First-principles data

## gaseous Fe(CO)3(thf), name: tricarbonyl(tetrahydrofuran)iron
ωB97M-V//ωB97X-D3(BJ) results
remark: spin-contaminated
change in the anion's energy on relaxing from the neutral's geometry: -0.49 eV